Calculated properties

Q: What does PBEsol + non-self-consistent spin-orbit coupling on rescaled r2SCAN geometries give for a free-standing 0.76 nm thick (10-10) film of WC (space group P-6m2) (6 atomic layers, unlike faces with the top one C-terminated, 300 K, current along [0001]) (remark: not checked against measurements; a lower magnetic state may have been missed; functionals differ widely on its moments)?
A: The ballistic conductance per unit width at E − E_F = -0.2 eV is 8.57 G₀/nm, the ballistic conductance per unit width at E − E_F = -0.1 eV is 9.39 G₀/nm, the ballistic conductance per unit width at E − E_F = +0.1 eV is 8.87 G₀/nm and the ballistic conductance per unit width at E − E_F = +0.2 eV is 8.66 G₀/nm.

Q: What does r2SCAN+rVV10 give for the reaction O-H* + O-ZnMe* → (O)2Zn* + CH4 (later ligand exchange; following O-H* + ZnMe2 → O-ZnMe* + CH4; the grafted Zn is bonded to one O of the surface) on amorphous SiO₂ with 4.1 OH/nm² (1.45 nm² simulation cell) (remark: not checked against measurements; may be largely strain; one patch of a glass that a learned potential made)?
A: The energy change of reaction, final state = separated products is 0.11 eV, the energy of reaction to the adsorbed products (desorption not included) is -0.08 eV and the desorption energy of the volatile product is 0.19 eV.

Task: estimate the RPBE//r2SCAN+rVV10 result for the reaction Zr(NMe2)4 → Zr(NMe2)3* + NMe2* (Zr(NMe2)4 = tetrakis(dimethylamido)zirconium) on clean molybdenum (110) surface (1.12 nm² periodic slab model) (remark: r2SCAN+rVV10 missed its lab check on barriers; a higher saddle may lie on the way).
Answer: energy of the transition state with respect to the separated reactants 0.31 eV

Q: What does r2SCAN-D4//ωB97X-D3(BJ) give for the gas-phase ion-pair formation e⁻ + SnMe3(SiMe3) → SnMe3⁻ + SiMe3⁺ + e⁻ (remark: not checked against measurements)?
A: The reaction threshold energy from thermochemistry at 0 K is 7.48 eV.

Q: What does HSE06-D3(BJ)//r2SCAN+rVV10 give for the etch step *Al + *OH + HBr(g) → *Al-Br + H2O(g) (HBr turning OH into H2O) on AlN(10-10), with one OH on each top Al and one H on each top N (0.93 nm² cell) (remark: not checked against measurements; a barrierless path may exist; a higher saddle may lie on the way; the saddle covers only a later part of the step; the surface is metastable, as it has a lower form)?
A: The activation barrier with respect to the path's initial configuration is 0.73 eV and the energy of the transition state with respect to the infinitely separated reactants is -0.22 eV.

Q: What does optB88-vdW//rev-vdW-DF2 give for the NiHCl adsorbate on the Al/Ni-terminated NiAl(110) facet (remark: the same calculation in rev-vdW-DF2 missed its lab check)?
A: The formation energy referenced to solid nickel and HCl gas is -0.97 eV.

Q: What does B2GP-PLYP-D3(BJ)//ωB97X-D3(BJ) give for gas-phase dissociative attachment (e + Zr(OH)₄ → OH + Zr(OH)₃⁻) (remark: not checked against measurements)?
A: The reaction threshold energy from thermochemistry at 0 K is 5.12 eV.

Task: estimate the RPBE ΔSCF on r2SCAN+rVV10 geometries result for a C atom (bonded to 3 H and N; one of 8 alike) of intact adsorbed Hf(NMe2)4 on clean C54-TiSi₂(001) (0.64 nm⁻² coverage) (remark: its lab check passed, but had no case like this; the thin slab distorts; the surface is metastable, as it has a lower form).
Answer: C 1s binding energy (referenced to the Fermi level, calibrated to one measured line) 285.52 eV

Task: estimate the B2GP-PLYP-D3(BJ)//ωB97X-D3(BJ) result for the gas-phase dissociative ionization e⁻ + Ni(CO)2(NMe3) → Ni(CO)(NMe3)⁺ + CO + 2 e⁻ (remark: not checked against measurements; the double hybrid and the other functionals disagree).
Answer: reaction threshold energy from thermochemistry at 0 K 9.09 eV

Q: What does DFT (r2SCAN) give for an O atom (bonded to 3 Ga; 2.77 Å from the defect) at an O vacancy (charge +2; the missing O was bonded to 1 In and 2 Ga; nearest metals Ga at 2.1 Å, In at 2.2 Å, Ga at 2.4 Å, Zn at 3.0 Å and Ga at 3.0 Å) in amorphous InGaZnO₄ cooled from the melt at 270 K/ps (remark: such values missed their lab check; a learned potential made the glass; includes a lasting rearrangement of the glass)?
A: The electric quadrupole coupling constant C_Q of the O-17 nucleus is 6.65 MHz and the EFG asymmetry parameter η is 0.32.

Q: What does PBEsol + Boltzmann transport with a constant mean free path give for Hf2Al (space group I4/mcm) (r2SCAN structure) (remark: the same calculation in r2SCAN missed its lab check; so anisotropic that a polycrystal's value can lie far from the mean)?
A: The weak-field ordinary Hall coefficient at 295 K with the magnetic field along the a axis is 0.521 ×10⁻¹⁰ m³/C, the ordinary Hall resistivity per unit field ρ_H/B at 295 K for weak B along c (negative for electron-like conduction) is 5.66 ×10⁻¹⁰ m³/C and the ordinary R_H at 295 K (low-field limit, directional average, negative if electron-like) is 2.23 ×10⁻¹⁰ m³/C.

Q: What does LAK on r2SCAN geometries give for an O atom (bonded to 2 In and 2 Ga; 3.56 Å from the defect) at interstitial H (charge -1; as H on metal; nearest metals Zn at 1.6 Å, In at 2.3 Å, In at 2.6 Å, Ga at 3.4 Å and In at 3.6 Å) in amorphous In-Ga-Zn oxide (In:Ga:Zn = 2:2:1) (remark: such values missed their lab check; a learned potential made the glass; usually not the lowest form at this charge; the sign means little, as η is near 1)?
A: The electric quadrupole coupling constant C_Q of the O-17 nucleus is -2.67 MHz.

Task: estimate the RPBE on rescaled r2SCAN geometries result for a freestanding 1.73 nm (0001) film of Os (space group P6₃/mmc) (thickness 8 ML, temperature 300 K, current direction [112̄0]) (remark: not checked against measurements).
Answer: ballistic conductance per unit width at E − E_F = -0.2 eV 27.3 G₀/nm, ballistic conductance per unit width at E − E_F = -0.1 eV 28.7 G₀/nm, ballistic conductance per unit width at E − E_F = +0.1 eV 30.1 G₀/nm and ballistic conductance per unit width at E − E_F = +0.2 eV 30.6 G₀/nm

Q: What does optB88-vdW//rev-vdW-DF2 give for the reaction SiCl2OH* → SiClOH* + Cl* on Si-terminated tetragonal WSi2(112) (remark: not checked against measurements)?
A: The reaction energy relative to isolated adsorbed species, without coadsorbate interactions is -0.31 eV.

Q: What does optB88-vdW//rev-vdW-DF2 give for the (021) surface of ScSi (space group Cmcm) (outer planes as cut: Si/Si/Sc/Sc at depths of 0.0/0.5/1.6/1.8 Å, axes: 4.0 × 9.9 × 3.7 Å) (remark: not checked against measurements)?
A: The electron work function is 5.08 eV.

Q: What does rev-vdW-DF2//r2SCAN+rVV10 give for the reaction [C5H7O2]* + Hf(NEtMe)4 → NEtMe* + [C5H7O2]Hf(NEtMe)3 (Hf(NEtMe)4 = tetrakis(ethylmethylamido)hafnium) at a full inhibitor layer of acetylacetone (enol) (bound by Hacac + NH2* → C5H7O2* + NH3; 3.4 per nm²), less one molecule per cell, on NH₂/NH-terminated amorphous Si₃N₄ (4.3 NH₂/nm², 4.3 NH/nm²) (1.16 nm² periodic slab model) (remark: not checked against measurements; from a constrained structure, not a true saddle; its edge-sharing tetrahedra may be unusually reactive; one patch of a glass that a learned potential made; the slab has a lower form)?
A: The energy of the transition state with respect to the separated reactants is 3.02 eV.

Task: estimate the HSE06 + Boltzmann transport with a constant mean free path result for Ta₂Se₃ (space group P2₁/m) (at the r2SCAN equilibrium geometry, lattice constants ordered b < a < c) (remark: the same calculation in r2SCAN missed its lab check; so anisotropic that a polycrystal's value can lie far from the mean).
Answer: apparent carrier conc. n_Hall at 295 K (from magnitude of avg. R_H) 0.867 ×10²² cm⁻³ and Hall mobility μ_H at 295 K per nanometer of mean free path 1.71 cm² V⁻¹ s⁻¹

Task: estimate the RPBE//rev-vdW-DF2 result for Al(C₂H₅)₃* dissociation to Al(C₂H₅)₂* and C₂H₅* on the Al-terminated θ-CuAl₂(001) surface at an acac precoverage of 1.1 nm⁻² (1.83 nm² cell, acac: acetylacetonate) (remark: the surface itself rearranges; it may split as it lands).
Answer: activation energy from the adsorbed reactant 0.27 eV

Q: What does r2SCAN+rVV10 give for interstitial W in AlSb (space group F-43m) (remark: the spin is unsure; a lower state may be missing)?
A: The μ_W in the PAW sphere at defect charge state q = -1 is 0.24 Bohr magnetons.

Q: What does rev-vdW-DF2 give for a pseudomorphic Ti overlayer on Fe(100) (remark: the same calculation in r2SCAN+rVV10 missed its lab check on wetting)?
A: The layer 1 addition energy per atom, relative to the equilibrium bulk metal (negative: wets) is -0.64 eV, the areal energy cost of depositing the first monolayer from the bulk metal (negative if favorable) is -1.30 J/m², the monolayer binding energy per adatom, relative to atoms in vacuum, for the first ML (> 0 if bound) is 6.02 eV and the energy per atom to bury the first monolayer beneath the top substrate layer is 0.21 eV.

Task: estimate the DFT-LDA result for wurtzite ZnO with Li on 16.7% of the cation sites and Al on 16.7% of the cation sites (stress-free, one quasi-random Zn32Li8Al8O48 cell, single domain) (remark: not checked against measurements).
Answer: e33 1.35 C/m2, e31 -0.58 C/m2, e15 -0.51 C/m2 and effective e31 of a clamped film -1.25 C/m2

Task: estimate the transition-state theory on r2SCAN+rVV10 result for a single Cu adatom at a B-type step on Cu(111) with 50% Al in the edge row, at every other site (remark: this method missed its lab check on barriers; the added element's arrangement is assumed).
Answer: jump rate per path over the step edge to the lower terrace at 25 °C 16000 s⁻¹, jump rate per path over the step edge to the lower terrace at 100 °C 700000 s⁻¹, jump rate per path over the step edge to the lower terrace at 250 °C 5.1e+07 s⁻¹ and jump rate per path over the step edge to the lower terrace at 400 °C 5.5e+08 s⁻¹

Q: What does r2SCAN+SOC + Boltzmann transport give for LaPt (space group Cmcm) (remark: the same calculation in r2SCAN missed its lab check)?
A: The EMFP at 295 K, ∥ a (ρλ product / phonon-limited resistivity) is 5.49 nm, the electron mean free path in the b direction at 295 K, as the ρλ product over the electron-phonon resistivity is 5.91 nm, the electron mean free path in the c direction at 295 K, as the ρλ product over the electron-phonon resistivity is 5.82 nm, the current-weighted electron mean free path along the a axis at 295 K is 6.19 nm, the current-weighted average electronic mean free path in the b direction at 295 K is 6.42 nm and the current-weighted electron MFP along c at 295 K is 6.22 nm.

Q: What does r2SCAN+rVV10 give for (2,4-dimethylpentadienyl)(ethylcyclopentadienyl)ruthenium adsorbed on bare θ-TaN(0001), ending in Ta (coverage 1.12 per nm², reacted: split into RuC10H15 (on Ta) and C4H5 (on Ta), 4 Ru-C, 1 C-H and 1 C-C bonds opened and 1 Ru-H bond formed) (remark: this method missed its lab check; the surface is metastable, as it has a lower form; other products may be lower)?
A: The E_ads for reactive adsorption from the gas phase (negative if exothermic) is -7.48 eV.